Computed values

Cs₅GeAs₃ (Pnma, no. 62)
functional: DFT (r2SCAN)
r2SCAN band gap without spin-orbit coupling: 0.97 eV

Nb₃Sc₁₁O₂₄ (P1, no. 1)
functional: DFT (r2SCAN)
r2SCAN band gap without spin-orbit coupling: 3.73 eV

ordered Mg₀.₂₅Cd₀.₇₅Te (Amm2, no. 38)
functional: DFT (r2SCAN)
r2SCAN band gap without spin-orbit coupling: 1.58 eV

BiCoTh (F4̄3m, no. 216)
functional: DFT (r2SCAN)
r2SCAN band gap without spin-orbit coupling: 0.74 eV